Calculated properties

intermediate of the gas-phase protolysis Rh(hfac)(CO)2 + (CH3)2NNH2 → Rh(CH3N(CH3)NH)(CO)2 + Hhfac, singlet, whose only reacting bonds are the old H-N and the new Rh-N; Hhfac: hexafluoroacetylacetone (enol), hfac: hexafluoroacetylacetonate by ωB97M-V//ωB97X-D3(BJ) (remark: not checked against measurements) → ΔH(298 K) relative to separated reactants 9.4 kJ mol⁻¹
thermal ALD of TiAl on Al-terminated γ-TiAl(110) from TiF4, then Al(CH3)2Cl, then H2, doses: 10 Pa for 2 s then 100 Pa for 10 s then 100 Pa for 10 s, with 5 s purges by a mean-field microkinetic model on rev-vdW-DF2 (worse than guessing on published processes) (remark: this model missed its lab check; saturation is unsure, as dense layers rebuild the surface; no growth of TiAl, with solid TiC favoured; that may be false, as this functional puts deposition too far uphill; not yet steady) → net Ti loading per cycle at T = 100 °C 0.00 atoms/nm²
ordered PbZr₀.₅Ti₀.₅O₃ [R3m], barium substituting for titanium (BaTi) by HSE06 (remark: this charge state isn't settled) → d_min(Ba–O), q = 0 2.46 Å, magnitude of the Ba displacement from its lattice site for defect charge 0 0.72 Å, d_min(Ba–O), q = -2 2.36 Å, magnitude of the Ba displacement from its lattice site for defect charge -2 0.38 Å
amorphous SiO₂ surface with an F coverage of 4.1 nm⁻², etch step (*O)SiF3 + Cl2(g) → *OCl + SiClF3(g) (Cl2 breaking the last Si-O back bond; once the site has reacted with 2 HF), site with one Si atom initially bonded to three F (1.56, 1.57, 1.57 Å) and one O (1.60 Å), 1.45 nm² surface cell by r2SCAN+rVV10 (remark: one patch of a glass that a learned potential made; one site of one small amorphous model; the surface is metastable, as it has a lower form) → Bader atomic charge of the reacting oxygen atom in the transition-state structure -1.24 e, Bader atomic charge of the reacting silicon atom in the transition-state structure 3.32 e
N on O's site in amorphous Ga-Zn oxide (Ga:Zn = 5:1), at an O site originally bonded to Ga at 1.84 Å, Ga at 1.88 Å, Ga at 1.90 Å by r2SCAN (remark: a learned potential made the glass; not checked against measurements, and a related check on crystals missed; the RPA puts such levels lower in energy; one site in one model) → charge-state transition level (+1/-1) under the CBM 1.44 eV
gas-phase formation of MoH₂Cl₂ and HCl from MoHCl₃ and H₂ by protonolysis by ωB97X-D3(BJ) → d(Mo-Cl) for the reacting bond of reactant 1 2.22 Å, Mayer bond order of the reacting Mo-Cl bond in the first reactant 1.10, Hirshfeld charge q_Mo in reactant 1 0.57 e, hydrogen-hydrogen internuclear separation in the reacting bond of the second reactant 0.76 Å, bond order (Mayer) of the second reactant's H-H bond involved in the reaction 1.00
Hf₂Si₂O₅N₂ (amorphous), reaction Si-N + H2 → Si-H + H-N of one molecule with one Si-N bond, at one 1.74 Å bond picked as typical, with the attacked Si bonded to 1 O and 3 N, and the leaving N to 2 Si and 1 Hf at angles of 91° and 138° to the bond by r2SCAN on r2SCAN+rVV10 geometries (remark: barely checked against measurements; a learned potential made the glass; other bonds change too; probably about 0.2 eV too low, to judge by coupled cluster on molecules; the search is unsure in glasses with a metal; the attacked bond doesn't fully break) → barrier height ΔE‡ relative to the infinitely separated molecule and glass 2.73 eV, activation energy relative to the molecule's lowest-energy state next to the bond 2.84 eV
interstitial O near the interface of SiO2 on Si0.75Ge0.25(001) strained to Si, 2.4 Å into the amorphous SiO2 from interface 1, bonded to 2 Si at charge 0, bonded to 2 Si at charge -2, Fermi level at the VBM of Si0.75Ge0.25, against O2 molecules by HSE06 (remark: one site in one model; the defect moves or rebonds away from this site; not checked against measurements) → defect formation energy in charge state 0 1.31 eV
Ga₂O₃ (amorphous), reaction Ga-O + H2 → Ga-H + H-O of one molecule with one Ga-O bond, single reaction site picked for a low TS: breaking bond 1.79 Å, first shell of attacked Ga 4 O, first shell of leaving O 2 Ga, angle at leaving atom 103° by transition-state theory on r2SCAN+rVV10 (remark: not checked against measurements; a learned potential made the glass; other bonds change too; may be several orders of magnitude too high; the search is unsure in glasses with a metal; reducing the cations instead may be far more favourable; no tunnelling or back reaction) → log10 of the rate constant in s⁻¹ from the pre-reaction complex at 25 °C 5.6
N diffusion along the coincidence interface of Cu(111) with Ta-terminated trigonal Ta2N(0001), 13:9 lattice match, 13.9° rotation, strains of -1.2% and -1.2% in Ta₂N by r2SCAN (remark: this method missed its lab check; an idealized interface; some host atoms leave their sites in the lowest form; may depend on the cell's width) → N_i migration barrier, [-101] direction 1.26 eV, N_i migration barrier, [1-21] direction 1.26 eV
gas-phase dissociative ionization e⁻ + GaMe3(py) → GaMe2(py) + CH3⁺ + 2 e⁻, py: pyridine by ωB97M-V//ωB97X-D3(BJ) (remark: not checked against measurements) → thermochemical reaction threshold ΔE(0 K) 12.83 eV
gaseous PtOCl2, name: dichlorooxoplatinum by G0W0@ωB97X-D3(BJ)//ωB97X-D3(BJ) (remark: not checked against measurements; a ground state's spin is unsure) → electron binding energy of occupied level 13, numbered downward from the highest with degenerate levels taken together 14.0 eV, electron binding energy of occupied level 14, numbered downward from the highest with degenerate levels taken together 14.0 eV, electron binding energy of occupied level 15, numbered downward from the highest with degenerate levels taken together 14.4 eV, electron binding energy of occupied level 16, numbered downward from the highest with degenerate levels taken together 14.5 eV, electron binding energy of occupied level 17, numbered downward from the highest with degenerate levels taken together 15.3 eV, electron binding energy of occupied level 18, numbered downward from the highest with degenerate levels taken together 15.6 eV
the aqueous oxidation of the Si-Ge bond of Si(OH)3-Ge(SiH3)3 (a cluster model of SiGe) by HO2⁻, 3 further explicit waters, etchant at 1 mol/L, multistep oxidation by B3LYP-D4/C-PCM (remark: this method missed its lab check; another path, with a much lower barrier, may be taken instead; ωB97M-V's barriers for Ge and SiGe are far above those from measured etch rates) → Gibbs energy change at 25 °C on going from the structure at the foot of the ωB97M-V barrier to the one at its top 31.5 kJ mol⁻¹
substrate-free HfO₂ film with a thickness of 6 cation layers, cut parallel to the (100) plane of the polar Pca21 crystal, top and bottom surfaces each with 4 adsorbed H₂O per 25 Å² cell, polar direction c by HSE06 on r2SCAN+rVV10 geometries (remark: the same calculation in r2SCAN+rVV10 missed its lab check; the bare film is only metastable) → ΔE per adsorbed H₂O with respect to the clean film (negative when adsorption is favored) -0.890 eV
parallel-stacked bilayer PbBr₂ of CdI₂ type with AbC–BcA layer sequence, sites labeled bottom to top, uppercase for anions and lowercase for cations by optB86b-vdW (remark: not checked against measurements) → valence band edge Ev relative to the vacuum above the top surface -7.033 eV, CB edge position vs. top vacuum level -4.332 eV
bare Ag(111) facet, reaction CoCp(CO)2 → Co(C5H5)(CO)* + CO* (dissociative adsorption), surface cell area 1.15 nm² by transition-state theory on RPBE//r2SCAN+rVV10 (remark: r2SCAN+rVV10 missed its lab check on barriers) → log10 r (r in s⁻¹ per free site), from the gas phase at 1 Torr and 100 °C -21.7, log10 r (r in s⁻¹ per free site), from the gas phase at 1 Torr and 200 °C -16.9, log10 r (r in s⁻¹ per free site), from the gas phase at 1 Torr and 300 °C -13.7, log10 r (r in s⁻¹ per free site), from the gas phase at 1 Torr and 400 °C -11.4
SiH₃N(CH₃)₂ adsorbed on Co/Si-terminated CoSi(100) precovered with 3.2 Me-amd per nm², 1.56 nm² cell, Me-amd: N,N'-dimethylacetamidinate by RPBE//rev-vdW-DF2 (remark: the same calculation in rev-vdW-DF2 missed its lab check on clean surfaces; it may split as it lands; the layer has a lower arrangement that the search missed) → adsorption energy E_ads (negative = bound) 1.29 eV
the gas-phase dissociation Y(iPr-fmd)3 → Y(iPr-fmd)2 + iPr-fmd, iPr-fmd: N,N'-diisopropylformamidinato by B2GP-PLYP-D3(BJ)//ωB97X-D3(BJ) (remark: not checked against measurements) → D_0 5.54 eV
isolated Ag adatom at a close-packed step edge of Rh(100) by transition-state theory on RPBE with PBEsol's prefactor (remark: the same calculation in r2SCAN+rVV10 missed its lab check on barriers) → hopping rate per path for step descent at 25 °C 1600 s⁻¹, hopping rate per path for step descent at 100 °C 120000 s⁻¹, hopping rate per path for step descent at 250 °C 1.5e+07 s⁻¹, hopping rate per path for step descent at 400 °C 2.2e+08 s⁻¹
4H-SiC [P6₃mc], titanium–phosphorus defect pair (TiSi–PSi), 4H polytype, charge 0, spin 1/2, on the quasi-cubic site of Si and the quasi-cubic site of Si, about C1 symmetry, nucleus: Si with 4 C at 1.84 to 1.89 Å, 3.09 Å from the atom with the most spin by r2SCAN on HSE06 geometries (remark: the isotropic part lacks core polarization) → ²⁹Si a_iso -29.0 MHz, anisotropic HF interaction constant b for ²⁹Si (defined by A∥ = a + 2b) -2.00 MHz
wurtzite ZnO, vacancy–sulfur defect pair (VZn–SO), charge -2, Cs symmetry, local vibrational mode: the highest of 4 found about its light atoms, in a phonon gap by r2SCAN (remark: its lab check passed, but had no case like this) → vibrational frequency in the harmonic approximation 353 1/cm, harmonic frequency with ³⁴S substituted for the defect's ³²S 346 1/cm
amorphous In-Ga-Zn oxide (In:Ga:Zn = 1:3:2), O atom (bonded to 1 In, 2 Ga and 1 Zn; 3.26 Å from the defect) at an O vacancy holding one H (charge +1; as H on metal; the missing O was bonded to 2 In, 1 Ga and 1 Zn; nearest metals In at 2.0 Å, Zn at 2.1 Å, In at 2.4 Å, Ga at 3.0 Å and Ga at 3.3 Å) by LAK on r2SCAN geometries (remark: such values missed their lab check; a learned potential made the glass; the sign means little, as η is near 1) → ¹⁷O quadrupole coupling C_Q (eQV_zz/h) -2.39 MHz
hydroxylated α-Al₂O₃ (0001) facet with bridge-bonded OH at a surface concentration of 15.3/nm², surface O atom (bonded to 2 Al, and to Al of the adsorbate; accepting an H bond from O; level with the adsorbate-free surface's top heavy atom) beside the adsorbed product of the step O-AlMe2* → O-Al(CH2)* + CH4 (earlier: AlMe3 monomer binds at O-H and loses Me as CH4), adsorbate coverage of 0.73 per nm² by r2SCAN ΔSCF on r2SCAN+rVV10 geometries (remark: its lab check passed, but had no case like this; the product may have lower forms) → O 1s binding energy (referenced to the vacuum level of the adsorbate-free surface, calibrated to one measured line) 533.73 eV, binding energy offset of the oxygen 1s photoemission peak from the substrate's own peak -0.51 eV, initial-state contribution to the O 1s core-level shift relative to the substrate peak -0.66 eV, core-hole screening contribution to the O 1s BE shift relative to the substrate signal 0.15 eV
Si–N bond cleavage by HF at SiF₂-NH in the SiF₂NH(SiH₂NH) ring (silicon nitride cluster model) in aqueous solution, associative alternative to the lowest reaction path identified, at 1 M etchant with 3 more explicit waters by PBE0-D3(BJ)/SMD//B3LYP-D4 (remark: this method missed its lab check; ωB97M-V's Si-N barriers are far below those from measured etch rates) → largest free energy barrier at 25 °C measured from the reactants or any preceding minimum 39.9 kJ mol⁻¹
amorphous Si₃N₄ slab terminated by NH₂ (4.3 nm⁻²) and NH (4.3 nm⁻²), surface Si atom (bonded to 3 N, and to O of the adsorbate; 1.8 Å below the adsorbate-free surface's top heavy atom) beside reacted 2,2,6,6-tetramethyl-3,5-heptanedione (enol) (inserted into a surface Si-N bond), adsorbate coverage of 0.43 per nm² by r2SCAN ΔSCF on r2SCAN+rVV10 geometries (remark: its lab check passed, but had no case like this; one small patch, and a learned potential made the glass; the surface is metastable, as it has a lower form; other products may be lower) → Si 2p3/2 binding energy (referenced to the vacuum level of the adsorbate-free surface, calibrated to one measured line) 105.59 eV, binding energy offset of the silicon 2p3/2 photoemission peak from the substrate's own peak 0.36 eV, initial-state contribution to the Si 2p3/2 core-level shift relative to the substrate peak 0.29 eV, core-hole screening contribution to the Si 2p3/2 BE shift relative to the substrate signal 0.07 eV
clean rutile TiO₂(110) surface, surface O atom (bonded to 2 Ti, and to Ti of the adsorbate; level with the adsorbate-free surface's top heavy atom; one of 2 alike) beside the adsorbed product of the step TiCl4 → TiCl3* + Cl*, adsorbate coverage of 0.87 per nm² by PBEsol ΔSCF on r2SCAN+rVV10 geometries (remark: its lab check passed, but had no case like this; the product may have lower forms) → O 1s binding energy (referenced to the vacuum level of the adsorbate-free surface, calibrated to one measured line) 536.01 eV, binding energy offset of the oxygen 1s photoemission peak from the substrate's own peak -0.11 eV
aqueous reaction in which H₂O₂ combined with NH₃ oxidizes the silicon–silicon bond of SiH(SiH₃)(OH)-SiH₃ (a molecular model of silicon), microsolvated by 3 additional waters, 1 M etchant with its components preassociated, oxidation via a stepwise route by LC-ωPBE-D3(BJ)/SMD//B3LYP-D4 (remark: this method missed its lab check) → largest free energy barrier at 25 °C measured from the reactants or any preceding minimum 68.5 kJ mol⁻¹, common logarithm of the transition-state theory (TST) rate per bond per second with 1 molar pre-associated etchant at 25 °C 0.8
gaseous CuF(OH), name: fluoro(hydroxo)copper by G0W0@ωB97X-D3(BJ)//ωB97X-D3(BJ) (remark: not checked against measurements) → electron binding energy of occupied level 19, numbered downward from the highest with degenerate levels taken together 31.6 eV, electron binding energy of occupied level 20, numbered downward from the highest with degenerate levels taken together 34.5 eV
MFM capacitor at V = 0 (film: Pca21 Hf₀.₅Zr₀.₅O₂ (001), both electrodes: W (111)), film: 8 cation layers, ordered alloy, single domain, electrodes: BCC W strained to film, interfaces: abrupt, polarization reference: cubic fluorite by PBEsol on r2SCAN+rVV10 geometries (remark: the same calculation in r2SCAN+rVV10 missed its lab check; the electrode is strained by up to 6.7%; includes any change in the interface's bonding) → n-type Schottky barrier for P away from the electrode relative to P toward it -0.88 eV
gaseous CCl2Br2, name: dibromodichloromethane by binary-encounter-Bethe (BEB) theory on G0W0 levels//ωB97X-D3(BJ) (remark: this method missed its lab check) → total electron-impact ionization cross section at the peak 16.8 Å²
SiH₄* + F* → SiH₃* + HF* step on Si-terminated TaSi₂(10-12) bearing a F precoverage of 15.7 atoms per nm², 1.53 nm² surface supercell by RPBE//rev-vdW-DF2 (remark: the surface itself rearranges; the layer rearranges into a lower form than its reference; the layer has a lower arrangement that the search missed; the search may have missed a lower arrangement of the layer; may include a further rebuilding of the surface; a lower path, on which other bonds change too, may exist) → reverse barrier referenced to the products adsorbed separately 1.67 eV
NiSi₂ [Fm-3m], vacancy-mediated migration of cadmium, replacing silicon, with a silicon-site vacancy as its partner by RPBE on r2SCAN geometries (remark: not checked against measurements) → solute–vacancy binding energy (positive = attractive) -0.18 eV